monoclinic CdIn2SiAsP3 in Cm by HSE06 → calculated band gap Eg 1.75 eV
TiNbPtAl3 in Amm2 by PBEsol → calculated band gap Eg 0.00 eV
trigonal HfPt4Se9Te in P3m1, +0.8% biaxial strain in the (0001) plane by r²SCAN+D3(BJ) → calculated band gap Eg 0.00 eV
ferroelectric LiTaO3, +1.6% biaxial strain in the (10-10) plane by HSE06 → calculated band gap Eg 5.31 eV [measured: unstrained LiTaO3 (R3c): band gap 4.8 eV]